DFT results

Within PBEsol, hexagonal LaYCl<sub>6</sub> (#174) is found to have a conduction-band effective mass of 2.42 m0.
Within LDA, the (11-20) surface plane of rhombohedral SrTiNi<sub>2</sub>Sb<sub>2</sub> (#160) (8.6 Å film) (remark: doubtful: it includes the strain energy of another functional's geometry) is found to have a surface energy of 1.43 J m⁻².
The neutral V<sub>Zr</sub> defect in β-zirconium nitride chloride (24-atom cell, from the pure elements) was studied in LDA (remark: doubtful: it includes the strain energy of another functional's geometry), where its formation energy equals 12.90 eV.
Within PET-MAD-S 1.6 (machine-learned potential), a neutral S vacancy (next to 3 Pt) in TaPt3S2Se6 (Pm) (36-atom cell, from the pure elements) (remark: doubtful: it includes the strain energy of another functional's geometry) is found to have a formation energy of 1.98 eV.